First-principles data

formula & symmetry & method & mean distance from the Se site to its 6 nearest neighbours [Å] \\
\hline
SrZnSeO5 & C2/c & HSE06 & 1.802 \\
Ag1 Au3 Li4 Se4 & C2/m & PBEsol & 2.538 \\